Computed values

At the LDA level, Si substituting for In (site 3 of 7) in In7NP6 in Cm (1 in 21) (remark: doubtful: it includes the strain energy of another functional's geometry) shows a substitutional energy of 0.4 eV.
According to HSE06, Ge substituting for Al (site 2 of 2) in Ti12NiAl3 in P4/mmm (1 in 6) has a substitutional energy of -0.7 eV.
According to LDA, an As-on-Se substitution (As_{Se}) (next to 1 Nb and 2 Ti) in a sheet of Nb2TiSe6 (niobium titanium selenide) (1 of 18 replaced) (remark: doubtful: it includes the strain energy of another functional's geometry) has a substitutional energy of 1.4 eV.
According to MACE-MPA-0 (machine-learned potential), P substituting for S (next to 2 Cd, 1 Cu and 1 Ga) in CuCdGaS3 in Cm (1 in 18) has a substitutional energy of 1.1 eV.
At the PBEsol level, an In-on-Ge substitution (In_{Ge}) in SrMg2Zn2Ge2 (strontium magnesium zinc germanide) in R-3m (1 of 8 replaced) shows a substitutional energy of 0.1 eV.
At the r2SCAN+D3(BJ)+SOC level, a Cu-on-Ir substitution (Cu_{Ir}) in La2IrGe3 (lanthanum iridium germanide) in P6/mmm (1 of 4 replaced) shows a substitutional energy of 0.7 eV.
According to MACE-MPA-0 (machine-learned potential), an Ag-on-Si substitution (Ag_{Si}) in stannite Cu2HgSiTe4 (1 of 5 replaced) has a substitutional energy of 0.7 eV.
At the r2SCAN level, an Au-on-Pd substitution (Au_{Pd}) in BaPdRhGe2 (barium palladium rhodium germanide) in I-4m2 (1 of 5 replaced) shows a substitutional energy of 1.0 eV.